Calculated properties

We ran LDA on B2 AlPd (space group Pm-3m) (on the lattice of PdGa) and found that its K0 is 170 GPa. When O6VW2 (space group P4_2/mnm) is calculated with PBEsol (remark: doubtful), the K0 is 278 GPa. When Ru2Pd3Pt3 (space group C222) is calculated with PBEsol, the K0 is 274 GPa. When Ga2Ir2Sn (space group P-3m1) is calculated with PET-OMat-S (machine-learned potential), the K0 is 145 GPa. We ran SevenNet-l3i5 (machine-learned potential) on OSb2Sr4 (space group I4mm) and found that its K0 is 37 GPa. We ran r2SCAN on CsPbH (space group P21/m) and found that its K0 is 11 GPa. We ran MACE-MPA-0 (machine-learned potential) on V4C2SnGe (space group P-6m2) and found that its K0 is 161 GPa. We ran MACE-MPA-0 (machine-learned potential) on MoRh4Ti5 (space group P4/mmm) and found that its K0 is 168 GPa. We ran MACE-MPA-0 (machine-learned potential) on AgBa2CoN2 (space group Pmmm) and found that its K0 is 55 GPa. We ran MACE-MPA-0 (machine-learned potential) on ordered Hg0.4Mg0.6Se0.8Te0.2 (space group Imm2) and found that its K0 is 40 GPa. We ran MACE-MPA-0 (machine-learned potential) on ordered CsCaP0.5As0.5 (space group P4mm) and found that its K0 is 24 GPa. When Br2Cl2K2Mg (space group I4/mmm) is calculated with PBEsol, the K0 is 22 GPa. When HfRh (space group P4/mmm) (on the lattice of TiRh) is calculated with r2SCAN, the K0 is 341 GPa. When Ag2GaGeO6Y (space group C2) is calculated with MACE-MPA-0 (machine-learned potential), the K0 is 90 GPa. When Se2Sn (space group Pbca) is calculated with BEEF-vdW (remark: doubtful), the K0 is 34 GPa. When LuZr8 (space group P6/mmm) is calculated with MACE-MPA-0 (machine-learned potential), the K0 is 92 GPa. When Cl5Cs2In (space group P4/mmm) is calculated with SevenNet-l3i5 (machine-learned potential), the K0 is 9 GPa. We ran MACE-MPA-0 (machine-learned potential) on ordered Pb2Cu2Te0.5S0.5Se2 (space group P-1) and found that its K0 is 38 GPa. We ran SevenNet-l3i5 (machine-learned potential) on PbSe5Sr4 (space group I4/mmm) and found that its K0 is 41 GPa. When Rb2Sb2Si (space group Ibam) is calculated with HSE06, the K0 is 16 GPa. When PbSc4Te3 (space group Pm-3m) is calculated with GAM, the K0 is 53 GPa. When La2Ru3CoAl4 (space group P-4m2) (on the lattice of La2Ru3CoGa4) is calculated with PET-OMat-S (machine-learned potential), the K0 is 99 GPa. We ran MACE-MPA-0 (machine-learned potential) on C2HfNb (space group P4/mmm) and found that its K0 is 301 GPa. When HfIr2Y (space group P4/mmm) is calculated with MACE-MPA-0 (machine-learned potential), the K0 is 150 GPa. We ran PET-OMat-S (machine-learned potential) on Co4Pd4Pt5 (space group I4/m) and found that its K0 is 179 GPa. When BiC2GaSc4 (space group P-6m2) (on the lattice of Sc4GaC2Sb) is calculated with PET-OMat-S (machine-learned potential), the K0 is 96 GPa. We ran rVV10 on C13H6F4O4Se (space group P212121) and found that its K0 is 14 GPa. We ran vdW-DF2 on CoMgPb (space group P4/nmm) and found that its K0 is 51 GPa. We ran PBEsol on WRh3 (space group P63/mmc) and found that its K0 is 321 GPa. When Ba6CuMg (space group I4/mmm) is calculated with PBEsol, the K0 is 13 GPa. We ran r2SCAN on rock-salt YS (space group Fm-3m) and found that its K0 is 100 GPa. In experiments on it, the bulk modulus is 93 GPa. We ran MACE-MPA-0 (machine-learned potential) on Ta4Au (space group Fmmm) and found that its K0 is 199 GPa.